With DFT-r2SCAN, we obtain for the Σ5 (310)[001] symmetric tilt coincidence-site-lattice boundary in CsCl-type RuAl with Ni occupying the Al site (substituting for Al 3.2 Å from the boundary plane, one solute atom per 0.84 nm²) (remark: not checked against measurements) an impurity segregation energy with respect to a substitutional lattice site in bulk RuAl (negative if bound) of -0.01 eV.